Computed values

With WC, we obtain for C3Ge3PbSi5 in No. 156 (remark: doubtful: it includes the strain energy of another functional's geometry) an E_form of 0.49 eV/atom. Calculations on FeNa2O8Se2 in No. 15 with PBE+U yield an E_form of -1.56 eV/atom. With SevenNet-0 (machine-learned potential), we obtain for C3Si3Sn2Ta2 in No. 160 (remark: doubtful: it includes the strain energy of another functional's geometry) an E_form of 0.34 eV/atom. With PET-OMAD-S (machine-learned potential), we obtain for Al4As5Ga in No. 8 an E_form of -0.40 eV/atom. With SevenNet-l3i5 (machine-learned potential), we obtain for MnSi2 in No. 139 (remark: doubtful: it relaxed to a cell whose proportions differ from the given one's by over 8%) an E_form of -0.39 eV/atom. Calculations on Li2NbO6Ta in No. 148 with PBE yield an E_form of -2.62 eV/atom. With PBE, we obtain for HfO8SiZr2 in No. 65 an E_form of -3.14 eV/atom. With r2SCAN, we obtain for Ag2HgMg3Y3 in No. 38 an E_form of -0.18 eV/atom.